Simulation summary

crystal, symmetry, method, result
V2ZrNa3S6, C2/m, r²SCAN shifted to the HSE06 gap, "n(0) 2.72; real part of the complex refractive index at 589 nm 2.63; optical anisotropy Δn in the long-wavelength limit 0.828; birefringence at 589 nm 0.651; E_onset (direct absorption, α = 1/μm) 1.27 eV"
InCeSr2S5, Cmc2_1, r²SCAN+rVV10 shifted to the HSE06 gap, "n(0) 2.18; ε_∞ 4.76; real part of the complex refractive index at 589 nm 2.25; optical anisotropy Δn in the long-wavelength limit 0.016; birefringence at 589 nm 0.019; E_onset (direct absorption, α = 1/μm) 3.11 eV"
SrGeMoO5, C2/c, r²SCAN+U shifted to the HSE06 gap, n(0) 2.40; real part of the complex refractive index at 589 nm 1.57; direct-transition absorption coefficient α(589 nm) 9.6 per μm; ideal solar conversion efficiency of a 0.5 micron thick PV cell without phonon-assisted absorption 30.7 %
NASICON-type Na4Fe2P3O12, -, r²SCAN+U shifted to the HSE06 gap, n(0) 2.53
BaNdFe2O5, P4/mmm, r²SCAN+U shifted to the HSE06 gap, "n(0) 2.58; ε_∞ 6.87; real part of the complex refractive index at 589 nm 1.85; optical anisotropy Δn in the long-wavelength limit 0.960; birefringence at 589 nm 1.628; E_onset (direct absorption, α = 1/μm) 1.62 eV"
Mn5NaS8, P1, r²SCAN shifted to the HSE06 gap, "n(0) 3.43; ε_∞ 11.8; real part of the complex refractive index at 589 nm 3.25; optical anisotropy Δn in the long-wavelength limit 0.304; birefringence at 589 nm 1.392; E_onset (direct absorption, α = 1/μm) 1.01 eV"
BiCeNa2S4, P2/m, r²SCAN shifted to the HSE06 gap, n(0) 2.29; ε_∞ 5.26; real part of the complex refractive index at 589 nm 2.38; optical anisotropy Δn in the long-wavelength limit 0.153; birefringence at 589 nm 0.183; Abbe coefficient 19
CeBr2, R3m, r²SCAN+rVV10 shifted to the HSE06 gap, "n(0) 2.35; ε_∞ 5.56; real part of the complex refractive index at 589 nm 2.28; optical anisotropy Δn in the long-wavelength limit 0.531; birefringence at 589 nm 0.482; E_onset (direct absorption, α = 1/μm) 1.50 eV"